First-principles data

Within hybrid DFT (HSE06), the (111) face of cuprite (Cu₂O) (slab thickness = 7.5 Å) is found to have a calculated band gap of 1.88 eV. Experimentally, bulk Cu2O (cuprite, Pn-3m) has a band gap of 2.1 eV.

Within DFT (PBEsol), the (110) surface of TiWGe2Si2 (space group F222) (4.1 Å film) is found to have a surface energy of 1.96 J/m2.